DFT results

(11-20) SnPbPo₂ surface (No. 166), 4.6 Å film | HISS (remark: doubtful: it includes the strain energy of another functional's geometry) | surface formation energy 0.2 J/m^2
(11-20) NiCo₃Ir surface (No. 160), 5.1 Å film | MACE-MPA-0 (machine-learned potential) | surface formation energy 2.4 J/m^2
(10-10) Ga₃PtNb₂ surface (No. 194), 13.4 Å film | HSE06 (remark: doubtful: it includes the strain energy of another functional's geometry) | surface formation energy 1.8 J/m^2
(11-20) TiTa₃C₄ surface (No. 166), 6.2 Å film | HSE06 (remark: doubtful: it includes the strain energy of another functional's geometry) | surface formation energy 3.8 J/m^2
(100) Cu₄Au₃Rh surface (No. 12), 8.0 Å film | PBEsol | surface formation energy 1.7 J/m^2
(001) AlNi₃ surface (No. 59), 4.3 Å film | HSE06 (remark: doubtful: it includes the strain energy of another functional's geometry) | surface formation energy 2.1 J/m^2
Ta2W2VC5 (I4/mmm), (110) surface, 8.7 Å film | HSE06 (remark: doubtful: it includes the strain energy of another functional's geometry) | surface formation energy 1.4 J/m^2
(110) BiCs₂F₆ surface (No. 225), 9.9 Å film | PBEsol | surface formation energy 0.1 J/m^2
ZrTiO4 (P-421m), (100) surface, 4.7 Å film | PBEsol | surface formation energy 0.9 J/m^2
(100) AuNa₃O₂ surface (No. 136), 14.5 Å film | r2SCAN | surface formation energy 0.6 J/m^2
FeBi2F8 (C2/m), (001) surface, 8.8 Å film | r2SCAN | surface formation energy 0.4 J/m^2
(100) GaPd₂BaSb surface (No. 129), 9.3 Å film | PBEsol | surface formation energy 0.8 J/m^2